Calculated properties

rutile TiO2 with 1 Sn for Ti in 8 formula units, (101) film clamped to the lattice of SnO2, space group P1, the ideal rutile cell's axes by LDA (remark: not checked against measurements; for one orientation of the dopants; undoped rutile TiO2 comes out much too soft; includes local shifts around the defects) -> mean polar off-centring of titanium along the a axis 0.022 angstrom, average polar displacement of Ti along b 0.024 angstrom, average c-axis polar displacement of titanium atoms 0.008 angstrom
anatase TiO2:Te (1 Te_Ti per 16 f.u.), stress-free, space group C2, the ideal anatase cell's axes a ≤ b by r²SCAN+rVV10 (remark: not checked against measurements; functionals give different space groups; includes local shifts around the defects) -> mean polar off-centring of titanium along the a axis 0.002 angstrom, average polar displacement of Ti along b 0.002 angstrom, average c-axis polar displacement of titanium atoms 0.000 angstrom, ionic polarisation (point-charge model, formal valences) 0.3 μC cm⁻²
rutile-structured TiO2 with Ti-site co-substitution of 1 Al and 1 Ta per 8-f.u. supercell, energetically preferred among sampled configurations, (110) thin film coherent with IrO2, Cm structure, axes a ≤ b of the rutile parent cell by LDA (remark: not checked against measurements; for one orientation of the dopants; undoped rutile TiO2 comes out much too soft; includes local shifts around the defects) -> mean polar off-centring of titanium along the a axis 0.038 angstrom, average polar displacement of Ti along b 0.038 angstrom, average c-axis polar displacement of titanium atoms 0.148 angstrom
a (111) superlattice of perovskite SrTiO3 and LaScO3, 1 and 1 cation planes in turn, stress-free, space group Pc, pseudocubic axes a ≤ b ≤ c by LDA (remark: not checked against measurements; omits the quantum motion that keeps real SrTiO3 non-polar) -> mean polar off-centring of titanium along the a axis 0.010 angstrom, average polar displacement of Ti along b 0.006 angstrom, average c-axis polar displacement of titanium atoms 0.006 angstrom
In-substituted perovskite SrTiO3 (1 In_Ti + 1 H_i per 8 f.u.), lowest-energy config. found, stress = 0, SG P1, pseudocubic a ≤ b ≤ c by r²SCAN+rVV10 (remark: not checked against measurements; omits the quantum motion that keeps real SrTiO3 non-polar; includes local shifts around the defects) -> mean polar off-centring of titanium along the a axis 0.041 angstrom, average polar displacement of Ti along b 0.006 angstrom, average c-axis polar displacement of titanium atoms 0.112 angstrom
perovskite-phase SrTiO3 with Ba occupying 1 of the Sr sites in 4 formula units, (001)-oriented film under 0% biaxial strain, space group Pm, pseudocubic axes with a ≤ b by LDA (remark: not checked against measurements; for one orientation of the dopants; its symmetry isn't settled; omits the quantum motion that keeps real SrTiO3 non-polar; includes local shifts around the defects) -> mean polar off-centring of titanium along the a axis 0.037 angstrom, average polar displacement of Ti along b 0.037 angstrom, average c-axis polar displacement of titanium atoms 0.029 angstrom
perovskite SrTiO3 with 1 La for Sr and 1 Li for Sr in 8 formula units, lowest arrangement found, stress-free, space group Amm2, pseudocubic axes a ≤ b ≤ c by r²SCAN+rVV10 (remark: not checked against measurements; omits the quantum motion that keeps real SrTiO3 non-polar; includes local shifts around the defects) -> mean polar off-centring of titanium along the a axis 0.000 angstrom, average polar displacement of Ti along b 0.094 angstrom, average c-axis polar displacement of titanium atoms 0.094 angstrom
anatase TiO2 with 1 Pb for Ti and 1 O vacancy in 12 formula units, lowest arrangement found, stress-free, space group P1, the ideal anatase cell's axes a ≤ b by LDA (remark: not checked against measurements; the anatase cell is partly reconstructed; includes local shifts around the defects) -> mean polar off-centring of titanium along the a axis 0.051 angstrom, average polar displacement of Ti along b 0.002 angstrom, average c-axis polar displacement of titanium atoms 0.044 angstrom, ionic polarisation (point-charge model, formal valences) 12.5 μC cm⁻²